Simulation summary

one extra Sr atom in phosphosilicate glass whose P:Si atomic ratio is 1:8, total cell charge 0, mean over cells of the lowest-energy site
functional: r2SCAN meta-GGA
remark: this method missed its lab check; the glass is a bond-switching model
shortest Sr–X distance (X = any atom): 2.31 angstrom